Formula	Space group	Case	Method	Remark	Result
ScSeF	C2/m	biaxially strained by +0.75% in the (001) plane	r2SCAN+D3(BJ)	-	wavenumber of the lowest-lying optical phonon at the Brillouin zone centre (negative if imaginary) 89.22 cm-1
SnCd2S2Te	P3m1	same cell size and shape as Pb2SnS2Te	DFT-PBEsol	-	wavenumber of the lowest-lying optical phonon at the Brillouin zone centre (negative if imaginary) -26.79 cm-1
VCr7	I4/mmm	-	DFT (r2SCAN)	-	wavenumber of the lowest-lying optical phonon at the Brillouin zone centre (negative if imaginary) 193.7 cm-1
Ga2Mn2Y	I4/mmm	-	DFT (r2SCAN)	not the ground state	wavenumber of the lowest-lying optical phonon at the Brillouin zone centre (negative if imaginary) 124.0 cm-1
SnSi6C	P3m1	-	DFT-PBEsol	-	wavenumber of the lowest-lying optical phonon at the Brillouin zone centre (negative if imaginary) 48.05 cm-1
CaLaInSn	F-43m	-	hybrid DFT (HSE06)	-	wavenumber of the lowest-lying optical phonon at the Brillouin zone centre (negative if imaginary) 103.8 cm-1
BaMg2O3	Immm	at 4 GPa	r2SCAN+D3(BJ)	-	wavenumber of the lowest-lying optical phonon at the Brillouin zone centre (negative if imaginary) 125.3 cm-1; mean electronic dielectric constant ε_∞ 3.551; orientationally averaged refractive index in the long-wavelength limit 1.884
Ag2MgSiS4	I-42m	under 1 GPa pressure	DFT (r2SCAN)	-	wavenumber of the lowest-lying optical phonon at the Brillouin zone centre (negative if imaginary) 49.12 cm-1; mean electronic dielectric constant ε_∞ 5.308; orientationally averaged refractive index in the long-wavelength limit 2.304; Δn (n_e − n_o) 0.147
CdO	P63/m	-	DFT (r2SCAN)	-	wavenumber of the lowest-lying optical phonon at the Brillouin zone centre (negative if imaginary) 39.75 cm-1; directionally averaged lattice thermal conductivity κ_L at room temperature 4.465 W/(m K); lattice contribution to the thermal conductivity normal to the c axis at room temperature 3.124 W/(m K); lattice thermal conductivity in the c direction at room temperature 7.148 W/(m K); κ_l,avg (300 K, no isotope scattering) 4.532 W/(m K)
NaRb2P	P63/mmc	-	DFT-PBEsol	-	wavenumber of the lowest-lying optical phonon at the Brillouin zone centre (negative if imaginary) 54.55 cm-1
Sc2B3C	Imm2	-	PET-OMAD-S (machine-learned potential)	-	wavenumber of the lowest-lying optical phonon at the Brillouin zone centre (negative if imaginary) 273.9 cm-1
BeZn2S3	Imm2	-	PET-OMAD-S (machine-learned potential)	-	wavenumber of the lowest-lying optical phonon at the Brillouin zone centre (negative if imaginary) 92.10 cm-1